Simulation summary

At the MVS level, the (001) face of RuPS [P21/c, #14] (10.8-Å-thick slab) shows an electron affinity of 5.00 eV. According to r2SCAN, ScZrSe3 [P-6c2, #188] has a volume of 24.4 Å³/atom.